(110) tetragonal Ca4ZnO5 surface [I4], film 10.4 angstroms in thickness
functional: PBEsol
electron affinity: 1.2 eV

orthorhombic Ti3Ir2Si3 [Cmcm], Ru_Ir center, 1 of 12 replaced
functional: SevenNet-0 (machine-learned potential)
substitution energy: 0.3 eV

Ca5Mg [P-62m], neutral Ca vacancy (next to 9 Ca and 3 Mg), 36-atom cell
functional: HSE12
density of states within about 0.4 eV of the Fermi level: 0.746 states/eV per atom

orthorhombic Hf2ZrTiSi8 [C222], Al_Si center (next to 2 Hf, 5 Si, 2 Ti and 1 Zr), doped with 12.5% aluminum
functional: SCAN
density of states within about 0.4 eV of the Fermi level: 0.396 states/eV per atom

AuClF [C2/c]
functional: r2SCAN+D3(BJ)
density of states within about 0.4 eV of the Fermi level: 0.381 states/eV per atom
energy of mixing from AuF2 and AuCl2 in the Cmce structure: -3.408 meV/atom

triclinic Rh4LiSn7 [P1], middle pair
functional: BLYP
remark: doubtful: it includes the strain energy of another functional's geometry
interaction energy of the pair (negative for attraction): 0.042 eV

monoclinic LiCrBr4 [P2/m], two-dimensional (2D) nanosheet, 2 layers thick
functional: rVV10
electron effective mass: 1.08 m_e

Pd3In [Pm-3m], Cu substituting for In, 12.5% Cu
functional: HSE06
density of states within about 0.4 eV of the Fermi level: 0.576 states/eV per atom

Sr2ZnO2I2, two-dimensional (2D) nanosheet
functional: r2SCAN
lattice constant a: 4.126 Å
height between the outermost atoms: 6.605 Å

CuAlI4 [I-4], Si substituting for Al, 1 in 5
functional: PBEsol
net spin moment of the cell: 1 μB
largest spin moment on one atom: 0.213 μB

SrPtAuSn2 [P4/nmm], (100) surface, 9.4 Å film
functional: r2SCAN+rVV10
remark: doubtful
density of states within about 0.2 eV of the Fermi level: 0.504 states/eV per atom

orthorhombic AlAsO4 [Cmmm]
functional: LDA
computed smallest direct gap: 1.597 eV